| crystal | symmetry | theory | longest distance from Zr to its first shell of neighbours [Å] |
|---|---|---|---|
| HfZr₇ | #71 | DFT-r2SCAN | 3.350 |